Crystal & Symmetry & Functional & Calculated band gap [eV] \\
\hline
Cs2MgVCl6 & P-3m1 & HSE06 & 4.58 \\
MnGeO3 (manganese metagermanate) & Pmma, #51 & HSE06 & 2.64 \\
C6H12F6O8S4Sr & C2/c, #15 & HSE06 & 6.91 \\
Rb3Ac2NpSe6 & C2/m, #12 & HSE06 & 2.27 \\
Sc3AgN & Imma & r2SCAN & 0.00 \\
Tl3Ce3ZrSe8 & R-3m & HSE06 & 1.42 \\
RbFe3(CO3)4 & C2, #5 & HSE06 & 0.91 \\
Mg7Zn & I4/mmm, #139 & r2SCAN & 0.00 \\
MgSn5Te6 & C2/m, #12 & HSE06 & 0.38 \\
CeTe2 (cerium ditelluride) & P4/nmm, #129 & HSE06 & 0.00 \\
Sr3Al2VO9 & P-3m1, #164 & HSE06 & 0.00 \\
CaMnGe2 & P21/m & r2SCAN & 0.00 \\
SnSbO2Br & Cmcm, #63 & HSE06 & 2.24 \\
FrRb2F3 & Immm & HSE06 & 6.69 \\
La2Pt4CuAs3 & P-4m2, #115 & r2SCAN & 0.00 \\
PdCr2Te4 & Fd-3m, #227 & HSE06 & 0.00 \\